Simulation summary

| formula | symmetry | theory | result |
|---|---|---|---|
| Ba2LaS6U | P21/c, no. 14 | r2SCAN+rVV10 | electron mass (at 20° from the normal to the bc plane) 4.7 m_e; electron mass (along b) 6.0 m_e |
| CsMnScSe3 | Cmcm, no. 63 | r2SCAN+rVV10 | electron mass (along c) 0.71 m_e; electron mass (along a) 1.5 m_e |
| Tl3AsS4 | Pnma | r2SCAN+rVV10 | electron mass (along c) 1.1 m_e; electron mass (along a) 1.6 m_e; electron mass (along b) 1.9 m_e |
| Br2PoSr2 | P-3m1, no. 164 | r2SCAN+rVV10 | electron mass (in the ab plane) 0.35 m_e; electron mass (along c) 0.42 m_e |